Calculated properties

- YZnSn (No. 194), Cd on the Sn site, 1 in 12: PBEsol (remark: doubtful) energy of substitution 0.96 eV
- MgHg2Te3 (No. 156), Bi on the Te site (site 3 of 6), 1 in 18: HSE06 (remark: doubtful) total spin magnetic moment of the cell 0.000 Bohr magnetons, highest spin magnetic moment among all atomic sites 0.000 Bohr magnetons
- (111)-oriented L12 MnPd3 surface, 6.7 Å film: PBEsol net magnetization 1.17 μB/atom
- TiBi2, (101) film, about 9 Å thick, with Pb for the outermost Bi: HSE06 computed VBM–CBM gap 0.00 eV
- Mg4ZnCdO6 (No. 6): PBEsol ρ 5.082 g/cm^3, ⟨dNN⟩ 2.119 Å, cell length a 5.302 Å, cell parameter along the b axis 3.048 Å, lattice constant c 7.501 Å, conventional unit cell angle β 90.05 degrees
- Mn2CoAl (No. 216), Ge on the Mn site (next to 4 Co and 4 Mn), 1 in 16: r²SCAN energy of substitution -0.21 eV
- Ca3LaAl8 (No. 160), neutral vacancy on the Al sublattice (site 4 of 4), 48-atom cell, from the pure elements: PBEsol formation enthalpy 1.52 eV
- CoSi4 (No. 152), Ge on the Si site (site 2 of 3), 1 in 24: HSE06 energy of substitution 0.27 eV
- Ta2Nb4C3 (No. 8), neutral vacancy on the Nb sublattice (site 1 of 4), 27-atom cell: r²SCAN mean outward NN displacement Δr around the defect 0.090 Å, largest displacement of a host atom 0.091 Å
- copper germanium selenide (No. 36): PBEsol isotropic shear modulus μ (Hill approximation) 27.81 GPa, modulus of elasticity (Hill average) 73.68 GPa, Poisson's ratio νH in the Hill approximation 0.325, longitudinal wave velocity of the polycrystalline aggregate 4.328 km s⁻¹, transverse sound velocity vt of the polycrystalline aggregate 2.205 km s⁻¹, θD^el 266.1 K; vs observed: Cu2GeSe3 (Imm2): transverse speed of sound = 2.41 km/s (298 K, ultrasonic), Debye temperature = 168 K; Cu2GeSe3 (high-temperature cubic, F-43m): longitudinal speed of sound = 4.02 km/s (polycrystal, ultrasonic)
- SrAl12 (No. 139), neutral vacancy on the Al sublattice (site 3 of 3), 52-atom cell, Al-rich: r²SCAN formation enthalpy 0.50 eV
- NiCu2Al (P4/mmm), Ge substituting for Al, 1 in 8: HSE06 electronic DOS in a window of about ±0.4 eV centered on the Fermi energy 0.333 states/eV per atom
- La2Te3MoO12 (No. 62): HSE06 computed largest spacing between adjacent energy levels near the Fermi level 4.920 eV, computed highest occupied to lowest unoccupied eigenvalue gap 4.920 eV
- LaMo2Si2C (P4/mmm): LAK electronic DOS in a window of about ±0.4 eV centered on the Fermi energy 0.428 states/eV per atom
- Ti3Rh4Au (R-3m), (10-10) surface, 3.8 Å film: PBEsol work function 4.31 eV
- Heusler VFe2Ga, Zn on the Ga site, 1 in 8: HSE06 computed largest spacing between adjacent energy levels near the Fermi level 0.919 eV, computed highest occupied to lowest unoccupied eigenvalue gap 0.000 eV